Computed values

MACE-MPA-0 (machine-learned potential) run on In2CoNiSb2 (indium cobalt nickel antimonide) (R3m) finished: C44 = 40.59 GPa, VRH Poisson's ratio = 0.298, longitudinal sound speed in the polycrystalline material = 3.898 km/s, polycrystalline shear wave velocity = 2.092 km/s, Debye temperature Θ_D from the average sound velocity = 254.8 K
r2SCAN run on Nb-V-Au compound Nb2VAu (P4/mmm) finished: lattice parameter a = 3.241 Å, unit-cell edge length c = 6.368 Å, crystallographic density D_x = 10.77 g/cm^3, average distance from each atom to its closest neighbor = 2.748 Å, min. internuclear distance = 2.702 Å